Computed values

DFT-r2SCAN run on Ca₂YH₇ in Imm2, #44 finished: ΔE_f = -0.6 eV/atom
DFT-PBE run on SrPd₂AuSb in P4/nmm, #129 finished: ΔE_f = -0.6 eV/atom